{"compound": "AlMe2Cl adsorbed on bare TiN(100)", "system": "coverage 0.86 per nm², intact", "method": "r²SCAN+rVV10", "shortest interfacial C-Ti bond, adsorbate C to substrate Ti [Å]": 2.65, "shortest interfacial Cl-Ti bond, adsorbate Cl to substrate Ti [Å]": 2.63, "shortest interfacial Al-N bond, adsorbate Al to substrate N [Å]": 1.92, "largest Al-Cl bond length change upon adsorption [Å]": 0.117, "largest Al-C bond length change upon adsorption [Å]": 0.057}